Calculations on Co3Au in Pm-3m (+3% uniaxial strain along [111]) with PBEsol yield a magnetic moment per atom of 1.33 μB per atom. Calculations on MnAuSb in P4/nmm, tetragonal (at the lattice parameters of LiAuSb) with LDA yield a magnetic moment per atom of 1.06 μB per atom. With PBE, we obtain for RhPt2Pd2Au3 in P2/m (remark: doubtful: the k-mesh, or the interpolation on it, may be too coarse) a magnetic moment per atom of 0.13 μB per atom. Calculations on HoAs (holmium monoarsenide) in Fm-3m, cubic with revTPSS (remark: not the ground state) yield a magnetic moment per atom of 1.98 μB per atom. With WC, we obtain for Co (cobalt metal) in Im-3m, cubic a magnetic moment per atom of 1.72 μB per atom. In the lab, it shows a saturation moment per atom of 1.41 μB (bcc). Calculations on MnAl2Te4 in I-42m (+3.6% shear strain between [001] and [100]) with PBE yield a magnetic moment per atom of 0.00 μB per atom. With PBE, we obtain for Hf8Ti2FeGe7 in P-31m, trigonal a magnetic moment per atom of 0.10 μB per atom. With r2SCAN, we obtain for TiNbO4 in I-4m2 (-1.6% uniaxial strain along [110]) a magnetic moment per atom of 0.13 μB per atom. With LAK, we obtain for CoFe in Pm-3m, cubic a magnetic moment per atom of 2.42 μB per atom. Measurements on it find a saturation moment per atom of 2.42 μB (ordered alloy). Calculations on daubréelite (iron thiochromite) with LAK yield a magnetic moment per atom of 0.29 μB per atom. Measurements on FeCr2S4 (Fd-3m) find a saturation moment per atom of 0.214 μB (spinel). With PBEsol, we obtain for KLaRu2O6 in P4/mmm, tetragonal (sheared by +2.4% between the [110] and [001] axes) (remark: doubtful) a magnetic moment per atom of 0.06 μB per atom. With r2SCAN, we obtain for Ta3FeS6 in P6_322, hexagonal (in the ferromagnetic phase) a magnetic moment per atom of 0.11 μB per atom. Calculations on NaCl-type gadolinium monosulfide (+3% (11-20) biaxial strain, out-of-plane dimension fixed) with PBEsol yield a magnetic moment per atom of 0.00 μB per atom. Calculations on Co3NiFe4 in Im-3m, cubic with LDA (VWN) yield a magnetic moment per atom of 2.08 μB per atom. Calculations on HfV3N4 in Cmmm with vdW-DF-C09 yield a magnetic moment per atom of 0.12 μB per atom. With PBE, we obtain for an atomically thin sheet of CoSb2Te4 (+1.5% in-plane biaxial strain) a magnetic moment per atom of 0.15 μB per atom. Calculations on Co2RhNiP2 in P-62m, hexagonal with r2SCAN yield a magnetic moment per atom of 0.26 μB per atom. Calculations on La2MnSiO6 in P-1 with PW91 (remark: not the ground state) yield a magnetic moment per atom of 0.50 μB per atom. Calculations on MnFeCo6 in P4/mmm, tetragonal (ε_biax = -0.8% in the (110) plane) with vdW-DF-cx (remark: doubtful) yield a magnetic moment per atom of 0.83 μB per atom. Calculations on Mn2CoPt in P4/mmm, tetragonal (at the lattice parameters of Mn2CoNi) with PBEsol yield a magnetic moment per atom of 2.13 μB per atom. With r2SCAN, we obtain for Pb2CoAs2O8 in C2/m, monoclinic a magnetic moment per atom of 0.00 μB per atom. Calculations on rutile VO2 in P42/mnm with PBE yield a magnetic moment per atom of 0.33 μB per atom. With PBE+U, we obtain for EuNi2Ga3 in Cmcm, orthorhombic a magnetic moment per atom of 1.19 μB per atom. With PBEsol, we obtain for CdCo3O4 in Pm, monoclinic (remark: not the ground state) a magnetic moment per atom of 1.10 μB per atom. Calculations on FeNiO2 in P4/mmm, tetragonal (-2.25% (001) biaxial strain, out-of-plane dimension fixed) with r2SCAN+rVV10 yield a magnetic moment per atom of 1.50 μB per atom. With LDA, we obtain for Mn3GaN (manganese gallium nitride) in Pm-3m, cubic a magnetic moment per atom of 0.58 μB per atom. Calculations on WMnFe4 in P6_3mc, hexagonal with PBE yield a magnetic moment per atom of 1.04 μB per atom. Calculations on CdFe2B2O7 in R-3c, rhombohedral with PBE+U yield a magnetic moment per atom of 0.00 μB per atom. With LDA, we obtain for VMoS3Se in P3m1 (on the lattice of TaMoS3Se) a magnetic moment per atom of 0.12 μB per atom. Calculations on CeOTe in P3m1 (+1.6% biaxial strain in the (11-20) plane) with PBE yield a magnetic moment per atom of 0.02 μB per atom. Calculations on antiperovskite Mn3PdN (in the ferromagnetic phase) with HSE06 yield a magnetic moment per atom of 2.40 μB per atom. With PBEsol, we obtain for LaMn4In8 in I4/mmm, tetragonal a magnetic moment per atom of 0.82 μB per atom.